Compound  Symmetry  Case  Functional  H adsorption energy at an anion site [eV]
perovskite YVO3  Pnma  (100) slab, on: anion  r2SCAN+U  0.04
BaV3O8  P21/m  (10-1) slab  DFT (r2SCAN)  -0.18
MnWO4  P2/c  (010) surface, on: anion  r2SCAN+U  0.11
LuWO4  P2/c  (010) slab  r2SCAN+U  -0.22
Mo2O3  R-3c  (0001) slab  r2SCAN+U  0.76
Ba4CoNbO8  Cmmm  (010) slab  DFT (r2SCAN)  -1.06
La18Ni12O41  Cm  (010) slab  r2SCAN+U  -1.15
YMoO3  R-3  (01-12) slab  r2SCAN+U  0.10
double perovskite Ba2NiMoO6  -  (001) slab, on: anion  r2SCAN+U  -0.57
Sr2PbO4  Pbam  (010) slab, on: anion  DFT (r2SCAN)  -1.82
tetragonal BaTiO3  P4mm  (100) slab, on: anion  DFT (r2SCAN)  0.59
ZrV2O7  Pa-3  (100) surface, on: anion, u: V 3  r2SCAN+U with 3 eV on V  -0.79
SrGe4O9  P321  (10-10) slab  DFT (r2SCAN)  -0.06
Ba2YBiO6  R-3  (11-20) slab, on: anion  DFT (r2SCAN)  -1.97
Fe8O9  P-1  (20-3) slab  r2SCAN+U  -0.82
Cu3Ta7O19  P63/m  (0001) slab, on: anion  DFT (r2SCAN)  -0.13
CaMoO3  Pnma  (110) surface  r2SCAN+U  -0.34
K2Ti4O9  C2/m  (010) slab, on: anion  DFT (r2SCAN)  0.13
Fe2WO6  Pbcn  (010) surface, on: anion  r2SCAN+U  -0.98
Ca2VO4  P21/c  (001) slab, on: anion  r2SCAN+U  0.21
perovskite GdCrO3  -  (100) slab  r2SCAN+U  -0.41
Ba4MnTiO8  Cmmm  (010) slab  r2SCAN+U  -1.08
Rb2V3O8  P4bm  (100) surface  r2SCAN+U  -0.39
Ca2V3O8  C2/m  (31-1) slab  r2SCAN+U  -0.54